Computed values

According to G0W0 from r2SCAN, PNO4 (P2_1/c, No. 14) (gap: G0W0) has a theoretical minimum direct G0W0 band gap without excitonic effects of 5.14 eV. According to r2SCAN+rVV10, from the Fermi surface, MoSn5Se2 (P-3m1, No. 164) has an average plasma frequency ω_p of 6.34 eV. At the r2SCAN+D4 level, WS4 (Cm, No. 8) shows a m_e* of 0.47 m_e. According to DD-RSH-CAM with spin-orbit coupling, LiSrAs (Pnma, No. 62) has a theoretical smallest vertical gap relative to the band gap E_g, both from DD-RSH-CAM of 0.00 eV. At the r2SCAN+rVV10 level, Sr2Nb5O9 (P4/mmm, No. 123) shows a net magnetic moment μ of 0.00 μ_B/atom. According to hybrid DFT (HSE06), RbSnI3 (R3c, No. 161) has a theoretical E_g of 1.17 eV. According to hybrid DFT (HSE06), SrNb2O6 (P-3, No. 147) has an electronic dielectric constant of 3.72, a lowest optical phonon frequency at Γ of 119 cm^-1 and a highest zone-centre vibrational frequency including the LO shift of 818 cm^-1. At the hybrid DFT (HSE06) level, TlAgSb2Te4 (C2/m, No. 12) shows a theoretical E_g of 0.19 eV. At the DFT-PBEsol level, BaPtBi (P2_13, No. 198) shows a net magnetic moment μ of 0.00 μ_B/atom. According to a learned potential, Reuss's bound at 300 K, on a structure that the potential relaxed and DFT didn't, LuPdAs (P6_3/mmc, No. 194) has a bulk modulus in the Reuss approximation at 300 K computed with a machine-learned force field of 110.8 GPa. According to r2SCANh, La3Ga (Pm-3m, No. 221) has a formation energy from the elements of -0.31 eV per atom. According to hybrid DFT (HSE06), LiTl2YF6 (Fm-3m) has an electronic dielectric constant of 2.79, a lowest optical phonon frequency at Γ of 39 cm^-1 and a highest zone-centre vibrational frequency including the LO shift of 469 cm^-1.